Calculated properties

HSE06 at r²SCAN's lattice gives interstitial H in cubic BAs (F-43m) (charge -1, C3v symmetry) a defect bond length d_H-B from a single-k-point calculation in the 64-site supercell of 1.204 angstrom.